First-principles data

compound & symmetry & system & functional & remark & result \\
\hline
amorphous InGaZnO$_{4}$ with a low mass density of 5.53 g cm⁻³ & - & O atom (neighbours Ga at 1.81 Å (which has 5 O), Zn at 2.00 Å (5 O), In at 2.06 Å (6 O), Zn at 2.45 Å (5 O); 2.5 Å from the defect) at interstitial H (charge -1; as H on metal; nearest metals Zn at 1.7 Å, Ga at 1.8 Å, Zn at 2.2 Å, Ga at 2.9 Å and Ga at 3.1 Å) & LAK ΔSCF on r²SCAN geometries & not checked against measurements; a learned potential made the glass; usually not the lowest form at this charge; without the cell's charged background, about 0.2 eV higher per unit of positive charge & E$_{B}$(O 1s) − ⟨E$_{B}$(O 1s, defect-free film)⟩ -0.57 eV \\
(001)Si/SiO$_{2}$ structure at 1.5% equibiaxial compressive strain & - & O atom (bonded to 3 Si at 1.76 to 1.86 Å; 2.6 Å from the defect's centre; 1.6 Å into the Si from the interface) at interstitial H (charge +1; 0.5 Å into the amorphous SiO2 from the interface) in a stack & HSE06 ΔSCF & atoms' shifts narrowly missed their lab check; one small model of the interface; includes a wider rearrangement of the stack; includes this model's interface dipole & ΔE$_{B}$(O 1s) referenced to the average line position inside the a-SiO$_{2}$ layer without the defect 0.61 eV \\
wurtzite ZnO & P6$_{3}$mc, no. 186 & H$_{\mathrm{i}}$-Sn$_{\mathrm{Zn}}$ complex, charge +1, atom: O with 1 H at 0.98 Å and 3 Zn at 2.03 to 2.04 Å, 1.0 Å from the defect & HSE06 ΔSCF on r²SCAN geometries & such values missed their lab check & O 1s XPS chemical shift relative to the defect-free host 1.74 eV \\
monoclinic-phase (001) HfO$_{2}$ on top of a-SiO$_{2}$ & - & O atom (bonded to 1 Si at 1.60 Å and 1 Hf at 1.96 Å with an angle of 131°; 5.5 Å from the defect's centre; 0.6 Å into the amorphous SiO2 from the interface) at interstitial H (charge -1; 0.8 Å into the amorphous SiO2 from the interface) in a stack & r²SCAN ΔSCF on HSE06 geometries & atoms' shifts narrowly missed their lab check; one small model of the interface & ΔE$_{B}$(O 1s) relative to the same atom in the defect-free system -0.22 eV \\
amorphous HfO2 between Ti3AlC(001) electrodes & - & O atom (bonded to 1 Al at 1.84 Å, 1 Hf at 1.95 Å and 1 Ti at 2.07 Å; 1.3 Å outside the electrode's outer plane) in a stack & r²SCAN ΔSCF & atoms' shifts narrowly missed their lab check; one small model of the interface; the stack's own moments are left out; the shift's zero is unsure by a few tenths of an eV & oxygen 1s binding energy minus its average over the amorphous HfO$_{2}$ region 3 to 5.5 Å away from the metal -0.62 eV \\
amorphous oxide with a metal composition of In:Ga:Zn = 3:1:1 & - & O atom (neighbours In at 2.11 Å (which has 5 O), In at 2.14 Å (6 O), In at 2.18 Å (6 O), In at 2.31 Å (4 O); 2.59 Å from the defect) at an O vacancy (charge 0; the missing O was bonded to 4 In; nearest metals In at 1.9 Å, In at 2.0 Å, In at 2.6 Å, In at 2.6 Å and In at 3.6 Å) & LAK ΔSCF on r²SCAN geometries & not checked against measurements; a learned potential made the glass & E$_{B}$(O 1s) − ⟨E$_{B}$(O 1s, defect-free film)⟩ 0.16 eV \\
α-cristobalite SiO$_{2}$(101) surface with 4.9 single silanol groups per nm² & - & O atom (bonded to C and Al; accepting 2 H bonds from O) of intact adsorbed AlMe2(OiPr), areal coverage of 0.61 per square nanometer & HSE06 ΔSCF on r²SCAN+rVV10 geometries & not checked against measurements & shift in oxygen 1s binding energy from that of oxygen bonded to carbon and aluminum in dimethylaluminium isopropoxide vapour 0.07 eV \\
amorphous Al2O3 on amorphous InGaZn4O7 & - & O atom (bonded to 2 Al at 1.81 to 1.92 Å and 2 Zn at 1.99 to 2.08 Å; 3.0 Å from the defect's centre; 0.2 Å into the amorphous Al2O3 from the interface) at C on O's site with added H (charge -1; 1.6 Å into the amorphous InGaZn4O7 from the interface) in a stack & PBEsol ΔSCF on HSE06 geometries & atoms' shifts narrowly missed their lab check; one small model of the interface; a lower structure may be missing & ΔE$_{B}$(O 1s) relative to the same atom in the defect-free system -0.23 eV; initial-state part of the defect-induced O 1s BE shift (same atom, with vs. without the defect) -0.19 eV; final-state relaxation contribution to the O 1s BE shift vs. the same atom with no defect -0.04 eV \\
(001) silicon with HfO$_{2}$ over an interlayer of SiO$_{2}$ & - & O atom (bonded to 2 Si at 1.65 to 1.66 Å with an angle of 137°; 2.4 Å from the defect's centre; 0.1 Å into the Si from the Si/SiO2 interface at the channel's upper face) at a Si dangling bond (backed by two Si and one O) with added Br (charge 0; 0.2 Å into the Si from the Si/SiO2 interface at the channel's upper face) in a stack & r²SCAN ΔSCF on HSE06 geometries & atoms' shifts narrowly missed their lab check; one small model of the interface & ΔE$_{B}$(O 1s) relative to the same atom in the defect-free system 0.17 eV \\
p(2×2)-O/Ir(111) (0.25 ML, fcc hollow) & - & O atom (in C2H5O; bonded to C, and to Ir of the surface) of reacted Si(OEt)4 (split into C6H15O3Si (on Ir and O) and C2H5O (on Ir)), areal coverage of 0.98 per square nanometer & RPBE ΔSCF on r²SCAN+rVV10 geometries & not checked against measurements; other products may be lower & core-level O 1s binding-energy shift (relative to O bonded to C and Si in gaseous Si(OEt)4, after adding the adsorbate-free surface's work function) -2.32 eV \\
amorphous In-Ga-Zn oxide (In:Ga:Zn = 2:2:1) & - & O atom (neighbours In at 2.08 Å (which has 6 O), In at 2.13 Å (5 O), In at 2.14 Å (6 O), In at 2.55 Å (6 O); 2.46 Å from the defect) at interstitial H (charge -1; as H on metal; nearest metals In at 1.9 Å, In at 2.0 Å, Ga at 2.8 Å, Ga at 3.0 Å and In at 3.3 Å) & LAK ΔSCF on r²SCAN geometries & not checked against measurements; a learned potential made the glass; usually not the lowest form at this charge; without the cell's charged background, about 0.2 eV higher per unit of positive charge & E$_{B}$(O 1s) − ⟨E$_{B}$(O 1s, defect-free film)⟩ -0.81 eV \\
amorphous oxide with a metal composition of In:Ga:Zn = 1:3:2 & - & O atom (neighbours Ga at 1.86 Å (which has 4 O), Ga at 1.92 Å (4 O), Ga at 1.95 Å (3 O); 2.98 Å from the defect) at an O vacancy (charge 0; the missing O was bonded to 2 Ga and 1 Zn; nearest metals Ga at 1.6 Å, Ga at 1.7 Å, Zn at 1.8 Å, Ga at 3.7 Å and Zn at 3.9 Å) & r²SCAN ΔSCF & not checked against measurements; a learned potential made the glass & E$_{B}$(O 1s) − ⟨E$_{B}$(O 1s, defect-free film)⟩ 0.27 eV \\
clean Rh(111) & - & O atom (in C6H5CoO; bonded to C, and to Rh of the surface) of the adsorbed product of the step CoCp(CO)2 → Co(C5H5)(CO)* + CO*, areal coverage of 1.01 per square nanometer & PBEsol ΔSCF on r²SCAN+rVV10 geometries & not checked against measurements; the product may have lower forms & core-level O 1s binding-energy shift (relative to O bonded to C in gaseous CoCp(CO)2, after adding the adsorbate-free surface's work function) -2.94 eV \\
nitrided SiO2 on the polar faces of 4H-SiC & - & O atom (bonded to 2 Si at 1.61 to 1.62 Å with an angle of 144°; 4.7 Å from the defect's centre; 3.2 Å into the amorphous SiO2 from the interface at the Si face (0001) of 4H-SiC) at an O vacancy (charge 0; 5.4 Å into the amorphous SiO2 from the interface at the Si face (0001) of 4H-SiC) in a stack & PBEsol ΔSCF on HSE06 geometries & atoms' shifts narrowly missed their lab check; one small model of the interface & ΔE$_{B}$(O 1s) referenced to the average line position inside the a-SiO$_{2}$ layer without the defect -0.21 eV; initial-state contribution to the O 1s core-level shift relative to the mean line position inside defect-free amorphous SiO$_{2}$ 0.08 eV; final-state contribution to the O 1s core-level shift relative to the mean line inside defect-free amorphous SiO$_{2}$ -0.29 eV \\
bare m-ZrO$_{2}$($\bar{1}$11) surface & - & O atom (bonded to C; one of 3 alike) of intact adsorbed Mo(CO)6, areal coverage of 0.75 per square nanometer & HSE06 ΔSCF on r²SCAN+rVV10 geometries & not checked against measurements & core-level O 1s binding-energy shift (relative to O bonded to C in gaseous hexacarbonylmolybdenum) -1.54 eV \\
amorphous In-Ga-Zn oxide (In:Ga:Zn = 2:1:1) & - & O atom (neighbours Ga at 1.84 Å (which has 4 O), In at 2.10 Å (4 O), In at 2.20 Å (5 O); 2.59 Å from the defect) at an O vacancy holding one H (charge -1; as H on metal; the missing O was bonded to 2 In and 2 Zn; nearest metals Zn at 1.5 Å, Zn at 2.1 Å, In at 2.5 Å, In at 2.5 Å and In at 2.9 Å) & HSE06 ΔSCF on r²SCAN geometries & not checked against measurements; a learned potential made the glass; it may ionize in a larger cell; metals trap two of the electrons, and in HSE06 such forms are almost never as stable as charge +1; includes a lasting rearrangement of the glass; without the cell's charged background, about 0.2 eV higher per unit of positive charge & E$_{B}$(O 1s) − ⟨E$_{B}$(O 1s, defect-free film)⟩ 0.52 eV \\
Al$_{2}$O$_{3}$/Si(001) interface & - & O atom (bonded to 1 Si at 1.69 Å and 2 Al at 1.83 to 1.90 Å; 1.0 Å into the amorphous Al2O3 from the interface) in a stack & PBEsol ΔSCF on HSE06 geometries & atoms' shifts narrowly missed their lab check; one small model of the interface & O 1s chemical shift from the average binding energy in the bulk-like region of the amorphous Al$_{2}$O$_{3}$ 0.69 eV; initial-state O 1s CLS (vs. a-Al$_{2}$O$_{3}$ interior average) 1.23 eV; final-state (relaxation) component of the O 1s chemical shift referenced to the mean peak position inside the amorphous Al$_{2}$O$_{3}$ -0.54 eV \\
amorphous Ga$_{2}$O$_{3}$ & - & O atom (neighbours Ga at 1.90 Å (which has 4 O), Ga at 1.91 Å (4 O), Ga at 1.96 Å (5 O); 2.48 Å from the defect) at an O vacancy (charge +2; the missing O was bonded to 3 Ga; nearest metals Ga at 2.3 Å, Ga at 2.4 Å, Ga at 2.7 Å, Ga at 3.0 Å and Ga at 3.3 Å) & HSE06 ΔSCF on r²SCAN geometries & not checked against measurements; a learned potential made the glass; without the cell's charged background, about 0.2 eV higher per unit of positive charge & E$_{B}$(O 1s) − ⟨E$_{B}$(O 1s, defect-free film)⟩ 0.56 eV \\
diamond-cubic Ge & Fd$\bar{3}$m, no. 227 & O$_{\mathrm{i}}$-P$_{\mathrm{Ge}}$ complex, at the measured lattice, charge +1, atom: O with 1 P at 1.57 Å and 1 Ge at 1.84 Å, part of the defect & HSE06 ΔSCF on r²SCAN geometries & such values missed their lab check; one k-point can split like atoms by about 0.3 eV & O 1s XPS chemical shift vs. interstitial O (q = 0) 1.66 eV \\
amorphous InGaO_x (In/Ga = 1/2) & - & O atom (of a hydroxyl; neighbours Ga at 2.08 Å (which has 6 O), Ga at 2.09 Å (6 O), In at 2.26 Å (4 O); H at 0.969 Å; 0.97 Å from the defect) at interstitial H (charge -1; as a hydroxyl; nearest metals Ga at 2.3 Å, Ga at 2.5 Å, In at 2.7 Å, Ga at 2.9 Å and In at 3.1 Å) & HSE06 ΔSCF on r²SCAN geometries & a learned potential made the glass; metals trap two of the electrons, and in HSE06 such forms are almost never as stable as charge +1; without the cell's charged background, about 0.2 eV higher per unit of positive charge & E$_{B}$(O 1s) − ⟨E$_{B}$(O 1s, defect-free film)⟩ 1.66 eV \\
amorphous SiO2 between TiN(001) electrodes with 1.7 more O per nm² & - & O atom (bonded to 2 Si at 1.62 to 1.71 Å with an angle of 96°; 2.5 Å from the defect's centre; 3.8 Å into the amorphous SiO2 from the electrode's outer plane) at interstitial H (2.0 Å into the amorphous SiO2 from the electrode's outer plane) in a stack & r²SCAN ΔSCF & atoms' shifts narrowly missed their lab check; one small model of the interface & ΔE$_{B}$(O 1s) relative to the same atom in the defect-free system -1.21 eV \\
clean CoSi$_{2}$(111) surface with Si–Co–Si trilayer termination & - & O atom (bonded to O, and to Si and Co of the surface; one of 2 alike) of intact adsorbed O3, areal coverage of 0.91 per square nanometer & PBEsol ΔSCF on r²SCAN+rVV10 geometries & not checked against measurements; at best metastable, as a reacted form is lower & O 1s core-level shift (CLS) in binding energy from O bonded to O in the free O$_{3}$ molecule, after addition of the adsorbate-free work function -4.64 eV \\
amorphous oxide with a metal composition of In:Ga:Zn = 1:2:1 & - & O atom (neighbours Ga at 1.89 Å (which has 4 O), In at 2.22 Å (5 O), In at 2.23 Å (5 O), In at 2.44 Å (6 O); 1.75 Å from the defect) at an O vacancy (charge +2; the missing O was bonded to 2 In and 1 Ga; nearest metals Ga at 2.0 Å, In at 2.0 Å, In at 2.9 Å, In at 3.4 Å and Ga at 3.5 Å) & HSE06 ΔSCF on r²SCAN geometries & not checked against measurements; a learned potential made the glass; includes a lasting rearrangement of the glass; without the cell's charged background, about 0.2 eV higher per unit of positive charge & E$_{B}$(O 1s) − ⟨E$_{B}$(O 1s, defect-free film)⟩ 0.91 eV \\
bare NiAl(110) surface & - & O atom (bonded to 2 O) of intact adsorbed O3, areal coverage of 1.08 per square nanometer & PBEsol ΔSCF on r²SCAN+rVV10 geometries & not checked against measurements; at best metastable, as a reacted form is lower & core-level O 1s binding-energy shift (relative to O bonded to 2 O in gaseous O3, after adding the adsorbate-free surface's work function) -10.34 eV \\